Simulation summary

Task: estimate the r2SCAN+U result for triclinic CaCu₂O₈V₂ (P-1).
Answer: crystallographic density D_x 3.94 g/cm³ and decomposition energy (negative if stable) 46 meV/atom

Task: estimate the r2SCAN+U result for monoclinic CoO₅RuSr (P2₁/c).
Answer: shear modulus G 50 GPa and Young modulus 129 GPa

Q: What does r²SCAN give for tetragonal Nb₇O₉Sr (P4/mmm)?
A: The 300 K resistivity of 8-nm-wide square nanowires from r2SCAN, corrected for spin-orbit interaction where applicable is 52.1 uOhm cm, the r2SCAN Drude scattering time τ of electrons at 300 K, including any SOC correction is 13.1 fs, the ρ_ph(77 K) from Ziman's formula (r2SCAN, with any SOC correction) is 4.20 uOhm cm, the Drude plasma frequency from r2SCAN, SOC-corrected where applicable is 2.99 eV, the phonon-limited (1/ρ)(dρ/dT) at T = 300 K is 0.407 % per K and the resistivity anisotropy ρ_max/ρ_min (r2SCAN, with any spin-orbit correction) is 3.58.

Q: What does Boltzmann equation in the hybrid HSE06 give for Mg6SeS5 (C2/m)?
A: The κ_L,max/κ_L,min (HSE06, 300 K) is 1.16, the κ_L along the lowest-κ_L direction (HSE06, 300 K) is 5.48 W m-1 K-1, the average frequency-normalised phonon broadening at 300 K at the HSE06 level is 2.0 % and the orientationally averaged κ_ph at T = 300 K from the BTE with HSE06 force constants is 5.83 W m-1 K-1.